Calculated properties

Li2H6SO3 in Amm2 | LDA (remark: doubtful: it includes the strain energy of another functional's geometry) | ΔE_mix vs. C2/m LiH3O2 and C2/m LiH3S2: 7.005 meV/atom